Simulation summary

Crystal & Symmetry & Functional & Formation energy [eV/atom] \\
\hline
monoclinic BaSb2O4 & C2/c, monoclinic & r2SCAN+rVV10 & -1.99 \\
Ti2O3(SO4) & Fdd2 & r²SCAN & -2.49 \\
tetragonal KCdBi & P4/nmm, tetragonal & r2SCAN+rVV10 & -0.42 \\
cubic ZrSnF6 & Fm-3m, cubic & r²SCAN & -3.35 \\
HfPtSb & F-43m & r²SCAN & -0.73 \\
orthorhombic Ba4Fe4O11 & Amm2, orthorhombic & r2SCAN+U & -2.27 \\
tetragonal RePdPt7Pb & I4/mmm, tetragonal & r²SCAN & -0.11 \\
cubic Mg2ReH6 & Fm-3m, cubic & r²SCAN & -0.16 \\
rhombohedral Li5Be4N3 & R-3m, rhombohedral & r²SCAN & -0.71 \\
trigonal Li2RaZnAs2 & P3m1, trigonal & r²SCAN & -0.88 \\
KFeF4 & Cmcm & r2SCAN+U & -2.84 \\
trigonal CsNi3Se2S2 & P-3m1, trigonal & GGA-PBE & -0.55 \\
Ce2Al7Sb10 & P-4m2 & GGA-PBE & -0.33 \\
trigonal NaMgAlF6 & P-31c, trigonal & r²SCAN & -3.68 \\
LiCrV2O4 & Cmmm & r2SCAN+U & -2.26 \\
LiNpN2 & I41/amd & r²SCAN & -1.27 \\